Calculated properties

PBE+D3(BJ) gives an ultrathin sheet of ordered Hf₀.₅Zr₀.₅S₂ (C2/m, monoclinic) (4-layer slab) a cleavage energy of 0.43 J/m².